{"compound": "gas-phase reaction [AlMe2Et]2 → 2 AlMe2Et", "method": "a collision-limit estimate on r2SCAN-D4//PBE0-D3(BJ)", "remark": "not checked against measurements", "log10 of an upper bound on the high-pressure rate constant in s⁻¹ (200 °C)": 11.4}
{"compound": "gas-phase reaction GeH2Me2 → GeHMe2 + H", "method": "a collision-limit estimate on ωB97M(2)//PBE0-D3(BJ)", "remark": "not checked against measurements", "log10 of an upper bound on the high-pressure rate constant in s⁻¹ (200 °C)": -22.5, "log10 of an upper bound on the high-pressure rate constant in s⁻¹ (300 °C)": -15.6, "log10 of an upper bound on the high-pressure rate constant in s⁻¹ (400 °C)": -10.7}
{"compound": "gas-phase reaction SiF2Cl2 → SiF2Cl + Cl", "method": "a collision-limit estimate on r2SCAN-D4//PBE0-D3(BJ)", "remark": "not checked against measurements", "log10 of an upper bound on the high-pressure rate constant in s⁻¹ (200 °C)": -34.2, "log10 of an upper bound on the high-pressure rate constant in s⁻¹ (300 °C)": -25.2, "log10 of an upper bound on the high-pressure rate constant in s⁻¹ (400 °C)": -18.9}
{"compound": "the gas-phase reaction SnMeF3 → SnF3 + Me", "method": "a collision-limit estimate on r2SCAN-D4//PBE0-D3(BJ)", "remark": "not checked against measurements", "log10 of an upper bound on the high-pressure rate constant in s⁻¹ (200 °C)": -11.8, "log10 of an upper bound on the high-pressure rate constant in s⁻¹ (300 °C)": -6.6, "log10 of an upper bound on the high-pressure rate constant in s⁻¹ (400 °C)": -2.9}
{"compound": "the gas-phase reaction [Ga(vinyl)Cl2]2 → 2 Ga(vinyl)Cl2", "method": "a collision-limit estimate on CCSD(T)//PBE0-D3(BJ)", "remark": "not checked against measurements", "log10 of an upper bound on the high-pressure rate constant in s⁻¹ (200 °C)": 9.1, "log10 of an upper bound on the high-pressure rate constant in s⁻¹ (300 °C)": 10.9, "log10 of an upper bound on the high-pressure rate constant in s⁻¹ (400 °C)": 12.2}
{"compound": "the gas-phase reaction SiMe3(dmp) → SiMe3 + dmp", "system": "dmp: 3-dimethylaminopropyl", "method": "a collision-limit estimate on PBE0-D3(BJ)", "remark": "not checked against measurements", "log10 of an upper bound on the high-pressure rate constant in s⁻¹ (200 °C)": -18.9, "log10 of an upper bound on the high-pressure rate constant in s⁻¹ (300 °C)": -12.0, "log10 of an upper bound on the high-pressure rate constant in s⁻¹ (400 °C)": -7.2}
{"compound": "gas-phase reaction TeMeI → TeMe + I", "method": "a collision-limit estimate on ωB97M-V//PBE0-D3(BJ)", "remark": "not checked against measurements; spin-orbit coupling is treated only roughly", "log10 of an upper bound on the high-pressure rate constant in s⁻¹ (200 °C)": -1.1, "log10 of an upper bound on the high-pressure rate constant in s⁻¹ (300 °C)": 1.8, "log10 of an upper bound on the high-pressure rate constant in s⁻¹ (400 °C)": 3.8}
{"compound": "gas-phase reaction SbH2(OtBu) → SbH2 + OtBu", "method": "a collision-limit estimate on ωB97M-V//PBE0-D3(BJ)", "remark": "not checked against measurements", "log10 of an upper bound on the high-pressure rate constant in s⁻¹ (200 °C)": -10.8, "log10 of an upper bound on the high-pressure rate constant in s⁻¹ (300 °C)": -5.7, "log10 of an upper bound on the high-pressure rate constant in s⁻¹ (400 °C)": -2.1}
{"compound": "the gas-phase reaction CrO2Et2 → CrO2Et + Et", "method": "a collision-limit estimate on ωB97M-V//PBE0-D3(BJ)", "remark": "not checked against measurements; unsure, as CCSD(T) disagrees", "log10 of an upper bound on the high-pressure rate constant in s⁻¹ (200 °C)": 0.9, "log10 of an upper bound on the high-pressure rate constant in s⁻¹ (300 °C)": 4.3, "log10 of an upper bound on the high-pressure rate constant in s⁻¹ (400 °C)": 6.6}
{"compound": "gas-phase reaction ZnCl2(SMe2) → ZnCl2 + Me2S", "method": "a collision-limit estimate on PBE0-D3(BJ)", "remark": "not checked against measurements", "log10 of an upper bound on the high-pressure rate constant in s⁻¹ (200 °C)": 8.1, "log10 of an upper bound on the high-pressure rate constant in s⁻¹ (300 °C)": 9.6, "log10 of an upper bound on the high-pressure rate constant in s⁻¹ (400 °C)": 10.6}
{"compound": "gas-phase reaction LaCl3(AsH3) → LaCl3 + AsH3", "method": "a collision-limit estimate on r2SCAN-D4//PBE0-D3(BJ)", "remark": "not checked against measurements", "log10 of an upper bound on the high-pressure rate constant in s⁻¹ (200 °C)": 11.4, "log10 of an upper bound on the high-pressure rate constant in s⁻¹ (300 °C)": 12.4, "log10 of an upper bound on the high-pressure rate constant in s⁻¹ (400 °C)": 13.1}
{"compound": "gas-phase reaction Bi(SMe)3 → Bi(SMe)2 + SMe", "method": "a collision-limit estimate on PBE0-D3(BJ)", "remark": "not checked against measurements", "log10 of an upper bound on the high-pressure rate constant in s⁻¹ (200 °C)": -4.5, "log10 of an upper bound on the high-pressure rate constant in s⁻¹ (300 °C)": -0.4, "log10 of an upper bound on the high-pressure rate constant in s⁻¹ (400 °C)": 2.5}
{"compound": "gas-phase reaction TaF5(SMe2) → TaF5 + Me2S", "method": "a collision-limit estimate on CCSD(T)//PBE0-D3(BJ)", "remark": "not checked against measurements", "log10 of an upper bound on the high-pressure rate constant in s⁻¹ (200 °C)": 7.2, "log10 of an upper bound on the high-pressure rate constant in s⁻¹ (300 °C)": 9.0, "log10 of an upper bound on the high-pressure rate constant in s⁻¹ (400 °C)": 10.3}
{"compound": "the gas-phase reaction CoCl2 → CoCl + Cl", "method": "a collision-limit estimate on r2SCAN-D4//PBE0-D3(BJ)", "remark": "not checked against measurements", "log10 of an upper bound on the high-pressure rate constant in s⁻¹ (200 °C)": -30.6, "log10 of an upper bound on the high-pressure rate constant in s⁻¹ (300 °C)": -22.4, "log10 of an upper bound on the high-pressure rate constant in s⁻¹ (400 °C)": -16.6}
{"compound": "gas-phase reaction TeMe → Te + Me", "method": "a collision-limit estimate on r2SCAN-D4//PBE0-D3(BJ)", "remark": "not checked against measurements; spin-orbit coupling is treated only roughly", "log10 of an upper bound on the high-pressure rate constant in s⁻¹ (200 °C)": -7.8, "log10 of an upper bound on the high-pressure rate constant in s⁻¹ (300 °C)": -3.6, "log10 of an upper bound on the high-pressure rate constant in s⁻¹ (400 °C)": -0.7}
{"compound": "the gas-phase reaction [ZnMeBr]2 → 2 ZnMeBr", "method": "a collision-limit estimate on r2SCAN-D4//PBE0-D3(BJ)", "remark": "not checked against measurements", "log10 of an upper bound on the high-pressure rate constant in s⁻¹ (200 °C)": 8.7, "log10 of an upper bound on the high-pressure rate constant in s⁻¹ (300 °C)": 10.0, "log10 of an upper bound on the high-pressure rate constant in s⁻¹ (400 °C)": 10.9}